Simulation summary

r2SCAN+rVV10 predicts that TaCl5 on clean GaN(10-10) (1.01 intact molecules per nm²) (remark: partly dissociated, with a bond stretched by over 18%) has a shortest Cl_ads–Ga_surf bond distance of 2.25 angstrom, a shortest Ta_ads–N_surf bond distance of 2.05 angstrom and a largest change in Ta-Cl bond length on adsorption of 0.425 angstrom.